We ran rev-vdW-DF2 on F atom adsorbed on the Co/Si-terminated (110) surface of CoSi$_{2}$ and found that its shortest bond from adsorbate F to surface Si is 1.65 Å.